First-principles data

According to r²SCAN+rVV10 with HSE06 band edges, the PdSi (101)/rhombohedral BaTiO3 (11-20) contact (remark: this method failed a lab check: a barrier's change between two metals on one substrate) has an electron barrier of 0.224 eV and a hole barrier of 3.44 eV.

At the r²SCAN+rVV10 with HSE06 band edges level, AlP (110)/SrHCl (101) shows a valence offset (film less substrate) of 1.59 eV and a conduction offset (film less substrate) of -1.19 eV.

According to r2SCAN meta-GGA, the a-SiO2/a-HfO2 heterostructure with a ternary oxide interlayer of 50 cation% Ta and 50 cation% Zr (remark: a learned potential made the glass) has a threshold shift of -0.103 V, an added thickness of 3.01 Å and an energy per cation from its crystalline oxide of 0.256 eV.

At the r²SCAN+rVV10 level, Mo2C (101) on a Pd (110) substrate shows a work of separation of 4.70 J/m², a shortest distance across of 2.11 Å and a contact potential of -0.797 eV.

According to r²SCAN with hybrid band edges, the 4H-SiC/Sc0.6Si0.4O1.7 interface (remark: a learned potential made the glass; this method failed a lab check: barrier for electrons) has an electron barrier of 1.41 eV.

At the r²SCAN+rVV10 with HSE06 band edges level, TeO2 (110)/CuGaSe2 (101) shows a valence offset (film less substrate) of -1.70 eV and a conduction offset (film less substrate) of 1.06 eV.

At the r²SCAN+rVV10 with HSE06 band edges level, HfSSe on HfNBr shows an electron barrier from the lower sheet into the upper of -0.777 eV.

According to r2SCAN meta-GGA, the (112) face of orthorhombic TiIrGe (#62) has a surface energy of 1.67 J/m².